First-principles data

r2SCAN run on monoclinic Ca2Sr3Si2N6 (C2/c) finished: nearest neighbours (Si–N) = 1.72 Å, nearest neighbours (Ca–N) = 2.33 Å, nearest neighbours (Sr–N) = 2.48 Å